Calculated properties

We ran r²SCAN on a (0 1 0) slab of Zn<sub>2</sub>AuZr [Cmcm] and found that its work function is 4.3 eV. When a (03-32) slab of scandium tellurate [P321] is calculated with HSE06, as a correction to r2SCAN+rVV10 (remark: about 0.4 eV more on a face of like energy), the ionisation energy by HSE06 at the most stable face is 8.38 eV and the electron affinity by HSE06 is 3.25 eV. We ran r2SCAN+rVV10 on Sn<sub>2</sub>Cd<sub>2</sub>AsP<sub>3</sub> [C2] and found that its volume is 26 Å³ per atom. We ran the study of a defect (r2SCAN, along one configuration coordinate) on a vanadium dopant on a Si site in ZnCu<sub>2</sub>SiTe<sub>3</sub>S [Cm] and found that its width of the defect's emission band at half its height, at 300 K is 0.16 eV. When Gd2MnAl4Si2 [I4/mmm] is calculated with r²SCAN, the volume is 19 Å³ per atom. We ran r²SCAN on Sn5W8O22 [P63/m] and found that its formation energy is -2.0 eV per atom. When NbCaO<sub>3</sub> [Pnma] is calculated with HSE06, the volume is 12 Å³ per atom. When zinc-blende cadmium sulphide is calculated with the study of doping limits (r2SCAN+rVV10, against HSE06's band edges), the n-type doping limit below the conduction-band bottom is -0.87 eV, the p-type doping limit above the valence-band top is -0.08 eV and the lower doping limit is -0.87 eV. We ran HSEsol on TiSc<sub>16</sub>Ca<sub>7</sub>Se<sub>32</sub> [C2/m] and found that its density is 4.35 g/cm³ and its energy above competing phases is 18 meV/atom. We ran r2SCAN+rVV10 on Sn<sub>23</sub>Ge<sub>8</sub>RuTe<sub>32</sub> [Cm] and found that its shear modulus is 22 GPa and its Young's modulus is 56 GPa. When MoTi<sub>2</sub>Ge<sub>2</sub> [P4/mbm] is calculated with r²SCAN, the shear modulus is 87 GPa and the Young's modulus is 223 GPa. We ran r2SCAN+rVV10 on the (100) surface of Na3SI [Pnma] and found that its surface energy is 0.4 J/m². We ran r²SCAN on Pd<sub>7</sub>Mn<sub>3</sub> [C2/m] and found that its volume is 15 Å³ per atom. When a neutral vacancy on the S sublattice (V_{S}) in KNd2CuS4 [Cmcm] (S-rich) is calculated with r2SCAN+rVV10, the formation energy is 4.1 eV. We ran r²SCAN on MnPt5Sn [P4/mmm] and found that its formation energy is -0.5 eV per atom. When VLa<sub>3</sub>O<sub>6</sub> [Cmc2<sub>1</sub>] is calculated with r²SCAN, the lowest optical vibration at Γ is 64 cm⁻¹. We ran LDA on Ta<sub>4</sub>N<sub>5</sub> [I4/m] and found that its magnetic moment is 0.0 μB per atom. We ran G0W0 with the Bethe-Salpeter equation (from r2SCAN) on SrGeP<sub>2</sub>O<sub>8</sub> [C2/c] (remark: estimated for the indirect exciton, with the direct one at 7.03 eV) and found that its calculated optical gap by G0W0 and the Bethe-Salpeter equation is 6.86 eV. We ran HSE06 on GeW<sub>2</sub>O<sub>8</sub> [P2/c] and found that its volume is 11 Å³ per atom. We ran DD-r2SCANH with spin-orbit coupling on Bi<sub>3</sub>Y<sub>12</sub>SbO<sub>28</sub> [C2/m] and found that its calculated band gap is 4.2 eV. We ran r2SCAN+rVV10 on AgGaGeSe4 [I-4] and found that its density is 5.41 g/cm³, its energy above competing phases is -15 meV/atom and its cohesive energy is 3.45 eV/atom. Measurements on AgGaGeSe4 (tetragonal, I-42d) find a density of 5.389 g/cm³ (calculated from X-ray cell). When a (0 0 1) slab of Sn<sub>2</sub>Zn<sub>2</sub>SbP<sub>3</sub> [C2] is calculated with r²SCAN, the surface energy is 0.7 J/m². When LaPdO3 [Pnma] is calculated with r2SCAN+rVV10, the magnetic moment is 0.0 μB per atom. We ran HSE06 on Zr<sub>6</sub>Bi<sub>7</sub>PrO<sub>24</sub> [P1] (remark: without spin-orbit coupling) and found that its complexity factor of the electrons in HSE06 is 1.2, its electron mass in HSE06, in the lightest direction is 0.46 mₑ, its electron mass in HSE06, in the heaviest direction is 3.65 mₑ, its least vertical distance from the electrons' band to the next, near its edge, in HSE06 is 0.37 eV, its assured complexity factor of the electrons in HSE06 is 1.2 and its assured density-of-states mass of the electrons in HSE06 is 0.74 mₑ.